First-principles data

With DFT-r2SCAN, we obtain for NpRh2Si2 in I4/mmm a D_calc of 9.97 g cm⁻³, an energy above the lowest-energy combination of other phases of -105 meV/atom, a crystal binding energy relative to isolated atoms of 5.96 eV atom⁻¹ and an electronic density of states at the Fermi level N(E_F) of 0.59 per eV per atom. Calculations on orthorhombic KMn2Se2 in Fmmm with DFT-r2SCAN yield a D_calc of 4.38 g cm⁻³, a crystal binding energy relative to isolated atoms of 3.41 eV atom⁻¹ and an electronic density of states at the Fermi level N(E_F) of 0.18 per eV per atom.